Computed values

According to r2SCAN, monoclinic Li$_{2}$Ga$_{2}$Se$_{3}$Te (space group C2, monoclinic) ((010) plane strained biaxially by -2%) has an atomic volume of 24 Å3/atom.
At the r2SCAN level, cubic Mg$_{2}$NiAu (space group Fm$\bar{3}$m, cubic) shows a formation energy from the elements of -0.4 eV per atom.
At the BLYP level, tetragonal Ca$_{3}$PdAg$_{2}$ (space group P4/mmm, tetragonal) shows an atomic volume of 25 Å3/atom.
At the r2SCAN level, MoRhCu2 (space group P4/mmm) shows a mass density of 10.22 g/cc, a mean nearest-neighbour distance of 2.593 Å, a cell length a of 3.667 Å, a unit-cell parameter c of 3.939 Å and a mean bond length between the Mo site and its 12 nearest neighbours of 2.658 Å.
According to HSEsol, cubic Li$_{2}$RhSb (space group F$\bar{4}$3m, cubic) has a density of states within about 0.2 eV of the Fermi energy of 0.353 states/eV per atom and a mean Fermi speed of 8.834 10⁵ m/s.
At the LDA level, Ba2RuAgC (space group P4/mmm) (remark: doubtful) shows a density of states within about 0.2 eV of the Fermi energy of 0.591 states/eV per atom.
At the r2SCAN level, CaLaNiCu (space group Amm2) (remark: without LO-TO splitting) shows a highest Γ-point phonon frequency of 178 1/cm.
According to PBEsol+DMFT, RuPt3 (space group Pm-3m) has a largest long-lived d-shell local moment in the paramagnetic state of 0.379 μB, a largest instantaneous d-electron local moment of 1.651 μB and an effective mass enhancement of 1.141.
At the N12 level, rhombohedral NaAg$_{2}$InCl$_{6}$ (space group R3, rhombohedral) ((0001) biaxial strain, ε$_{∥}$ = -4.5%, ε$_{⊥}$ = 0) shows a calculated lowest direct band-gap energy E$_{dir}$ of 2.214 eV.
At the rVV10 level, trigonal tin selenide (SnSe) (space group P3m1, trigonal) ((0001) plane strained biaxially by +1.2%) (remark: doubtful: it relaxed to a cell whose proportions differ from the given one's by over 8%) shows a lowest zone-center optical phonon frequency (negative if imaginary) of 126.3 1/cm.
At the Stillinger-Weber (force field) level, trigonal ZnHgTe$_{2}$ (space group P3m1, trigonal) ((11$\bar{2}$0) plane strained biaxially by -3%) shows an atomic volume of 30 Å3/atom.
At the PET-MAD-S 1.6 (machine-learned potential) level, orthorhombic Al$_{4}$PAs$_{3}$ (space group Pmm2, orthorhombic) shows a lowest zone-center optical phonon frequency (negative if imaginary) of 89.41 1/cm, a mean phonon thermal conductivity κ$_{ph}$ at a temperature of 300 K of 55.46 W/mK and an isotopically pure lattice thermal conductivity κ$_{pure}$ at 300 K, averaged over x, y and z of 55.46 W/mK.
According to r2SCAN, Pb6SSe5 (space group C2/m) has a lowest zone-center optical phonon frequency (negative if imaginary) of 13.50 1/cm.
According to PET-MAD-S 1.6 (machine-learned potential), Al2B2P3Sb (space group R3m) (remark: without LO-TO splitting) has a highest Γ-point phonon frequency of 748 1/cm.
According to MACE-MPA-0 (machine-learned potential), Ta2PdAu3 (space group P4mm) has a formation energy from the elements of -0.2 eV per atom.
At the PET-MAD-S 1.6 (machine-learned potential) level, trigonal Ga$_{2}$AlAs$_{3}$ (space group P$\bar{3}$m1, trigonal) (remark: without LO-TO splitting) shows a highest Γ-point phonon frequency of 232 1/cm.